Computed values

DFT (PBEsol) predicts that substitutional Rh on the W site at the 1/2⟨111⟩ edge dislocation in W (Im-3m, #229) (b = 1/2⟨111⟩, line direction ⟨112⟩, slip plane (110), defect spacing of 7.7 Å along the line) has a distance from Rh to its nearest atom (at the core) of 2.48 Å, a Löwdin charge of Rh (at the core) of 0.21 e, a distance of its best site from the core's centre of 1.0 Å and an excess Voronoi volume of its best site in the clean core of -2.8 %.